| formula | symmetry | functional | B0 [GPa] |
|---|---|---|---|
| tetragonal Co₂MgCa₂Na₂Si₂ | No. 107 | r²SCAN+rVV10 | 25 |
| LiZn3InS5 | C2 | r²SCAN+rVV10 | 63 |
| tetragonal ZnRh₂Co | No. 123 | r2SCAN | 206 |
| tetragonal Ta₅SeS | No. 107 | r²SCAN+D4 | 88 |